1. Lu (P63/mmc): GGA-PBEsol near-Fermi-level density of states (DOS, window half-width ≈ 0.2 eV) 1.640 states/eV per atom, average Fermi velocity 3.037 10⁵ m/s, direction-averaged ωp 4.399 eV, in-plane Drude plasma frequency 3.709 eV, Drude ħω_p (c-axis component) 5.525 eV, direction-averaged ρλ 9.382 10⁻¹⁶ Ω m²
2. Ti2RuMoN4 (P-6m2): OFR2 near-Fermi-level density of states (DOS, window half-width ≈ 0.2 eV) 0.542 states/eV per atom
3. NbIr2 (I4/mmm): vdW-DF near-Fermi-level density of states (DOS, window half-width ≈ 0.2 eV) 1.551 states/eV per atom, average Fermi velocity 2.398 10⁵ m/s
4. La2AgCd3 (P-6m2, #187), with the lattice vectors of La2AgIn3: HSE06 hybrid DFT near-Fermi-level density of states (DOS, window half-width ≈ 0.2 eV) 0.947 states/eV per atom
5. IrNiCu2 (P4mm): HSE06 hybrid DFT near-Fermi-level density of states (DOS, window half-width ≈ 0.2 eV) 0.629 states/eV per atom, average Fermi velocity 4.062 10⁵ m/s
6. HfZrSiP (R3m, #160), with the lattice vectors of HfZrAsP: MS-B86bl near-Fermi-level density of states (DOS, window half-width ≈ 0.2 eV) 0.690 states/eV per atom, average Fermi velocity 2.976 10⁵ m/s
7. Sc4Sb3Se (Pmm2, #25): DFT-LDA near-Fermi-level density of states (DOS, window half-width ≈ 0.2 eV) 0.431 states/eV per atom
8. La3GaC (Pm-3m, #221), with the lattice vectors of Gd3GaC: PBEsol+SOC near-Fermi-level density of states (DOS, window half-width ≈ 0.2 eV) 0.732 states/eV per atom
9. ScSbSe (P4/nmm), +3% uniaxial strain along [001]: r2SCAN+SOC near-Fermi-level density of states (DOS, window half-width ≈ 0.2 eV) 0.415 states/eV per atom, E(ε) − E(0) 6.389 meV per atom, stress along the uniaxial loading direction (positive for tension) 2.726 GPa
10. Nb3W4Mo (P4/mmm, #123): r2SCAN+SOC near-Fermi-level density of states (DOS, window half-width ≈ 0.2 eV) 0.468 states/eV per atom
11. MoPd2 (I4/mmm, #139): HSE06 hybrid DFT near-Fermi-level density of states (DOS, window half-width ≈ 0.2 eV) 0.527 states/eV per atom, average Fermi velocity 2.998 10⁵ m/s
12. Sr2NiCuAs2 (P-6m2, #187): r2SCAN meta-GGA near-Fermi-level density of states (DOS, window half-width ≈ 0.2 eV) 0.453 states/eV per atom, direction-averaged ωp 3.250 eV, in-plane Drude plasma frequency 3.970 eV, direction-averaged ρλ 26.56 10⁻¹⁶ Ω m², ρ0λ within the basal plane 18.21 10⁻¹⁶ Ω m²
13. stannous telluride (SnTe) (Pnma, #62), under biaxial strain of -3% in the (100) plane: LDA (VWN) near-Fermi-level density of states (DOS, window half-width ≈ 0.2 eV) 0.088 states/eV per atom
14. Sn3AuN (Pm-3m, #221): r2SCAN+SOC (remark: doubtful) near-Fermi-level density of states (DOS, window half-width ≈ 0.2 eV) 0.618 states/eV per atom
15. Sr2ZnAl (R3m, #160): HSE06 hybrid DFT near-Fermi-level density of states (DOS, window half-width ≈ 0.2 eV) 0.816 states/eV per atom, average Fermi velocity 3.885 10⁵ m/s
16. Ta4NbWC3 (P3m1, #156): r2SCAN meta-GGA (remark: doubtful: the k-mesh, or the interpolation on it, may be too coarse) near-Fermi-level density of states (DOS, window half-width ≈ 0.2 eV) 0.311 states/eV per atom
17. Mo4ZnC2P (P-6m2, #187): GGA-PBEsol near-Fermi-level density of states (DOS, window half-width ≈ 0.2 eV) 0.465 states/eV per atom, Voigt–Reuss–Hill shear modulus 110.7 GPa, VRH Young's modulus 282.8 GPa, elastic modulus C11 346.3 GPa, elastic modulus C12 89.67 GPa, elastic modulus C13 181.0 GPa
18. Ti5MoCo4 (P4/mmm), +0.75% biaxial strain in the (110) plane: rMS-RPBEl near-Fermi-level density of states (DOS, window half-width ≈ 0.2 eV) 1.022 states/eV per atom
19. HfPtCuZn (F-43m, #216), with the lattice vectors of TaPtCuZn: GGA-PBEsol near-Fermi-level density of states (DOS, window half-width ≈ 0.2 eV) 0.528 states/eV per atom, average Fermi velocity 4.860 10⁵ m/s, direction-averaged ωp 4.972 eV, direction-averaged ρλ 10.49 10⁻¹⁶ Ω m²
20. NdOs2Al2B (P4/mmm, #123): r2SCAN meta-GGA near-Fermi-level density of states (DOS, window half-width ≈ 0.2 eV) 0.990 states/eV per atom, spin polarization near EF 65.44 %, maximum spin magnetic moment on a single atom 3.013 μB
21. SrIrAl4Si2 (P4/mmm): HSE06 hybrid DFT near-Fermi-level density of states (DOS, window half-width ≈ 0.2 eV) 0.183 states/eV per atom, Voigt–Reuss–Hill shear modulus 59.23 GPa, VRH Young's modulus 148.4 GPa, elastic modulus C11 170.1 GPa, elastic modulus C12 67.12 GPa, elastic modulus C13 61.83 GPa
22. Nb5Mo (Cmmm), -1.2% uniaxial strain along [010]: HSE06 hybrid DFT (remark: doubtful: differences from other cells or methods may come from unequal k-meshes, smearings or other settings) near-Fermi-level density of states (DOS, window half-width ≈ 0.2 eV) 0.889 states/eV per atom, E(ε) − E(0) 0.872 meV per atom, stress along the uniaxial loading direction (positive for tension) -1.498 GPa
23. Ge2SiC (Pmm2, #25), biaxially strained by +3% in the (001) plane, cell otherwise fixed: HSE06 hybrid DFT near-Fermi-level density of states (DOS, window half-width ≈ 0.2 eV) 0.189 states/eV per atom, average Fermi velocity 9.518 10⁵ m/s
24. Ca4Cu3AuGa2 (Cm, #8), biaxially strained by +2% in the (001) plane, cell otherwise fixed: r2SCAN+SOC near-Fermi-level density of states (DOS, window half-width ≈ 0.2 eV) 0.465 states/eV per atom, E(ε) − E(0) 6.914 meV per atom, direction-averaged in-plane stress σip (positive for tension) 2.480 GPa
25. TiNbCN (Pmma, #51): OFR2 near-Fermi-level density of states (DOS, window half-width ≈ 0.2 eV) 0.338 states/eV per atom
26. NbRuCu2 (P4/mmm, #123): r2SCAN meta-GGA near-Fermi-level density of states (DOS, window half-width ≈ 0.2 eV) 0.710 states/eV per atom, average Fermi velocity 3.543 10⁵ m/s, direction-averaged ωp 4.973 eV, in-plane Drude plasma frequency 5.496 eV, Drude ħω_p (c-axis component) 3.712 eV, direction-averaged ρλ 9.081 10⁻¹⁶ Ω m²
27. IrPtCu (P4/nmm, #129): DFT-LDA near-Fermi-level density of states (DOS, window half-width ≈ 0.2 eV) 0.648 states/eV per atom
28. LaNi2In (R-3m): r2SCAN meta-GGA near-Fermi-level density of states (DOS, window half-width ≈ 0.2 eV) 0.715 states/eV per atom, average Fermi velocity 4.088 10⁵ m/s, direction-averaged ωp 4.516 eV, in-plane Drude plasma frequency 5.099 eV, Drude ħω_p (c-axis component) 3.029 eV, direction-averaged ρλ 12.23 10⁻¹⁶ Ω m²
29. W2NbAl (P4_2/mmc, #131): r2SCAN meta-GGA (remark: doubtful) near-Fermi-level density of states (DOS, window half-width ≈ 0.2 eV) 0.443 states/eV per atom
30. V2Pd (Fmmm, #69): HSE06 hybrid DFT near-Fermi-level density of states (DOS, window half-width ≈ 0.2 eV) 0.739 states/eV per atom, average Fermi velocity 4.453 10⁵ m/s
31. CuAu (Pmma, #51): r2SCAN meta-GGA near-Fermi-level density of states (DOS, window half-width ≈ 0.2 eV) 0.267 states/eV per atom, average Fermi velocity 10.86 10⁵ m/s
32. L12 VRh3, uniaxially strained by +1.2% along [001]: SCAN near-Fermi-level density of states (DOS, window half-width ≈ 0.2 eV) 0.523 states/eV per atom, average Fermi velocity 5.209 10⁵ m/s, E(ε) − E(0) -0.359 meV per atom, stress along the uniaxial loading direction (positive for tension) 3.960 GPa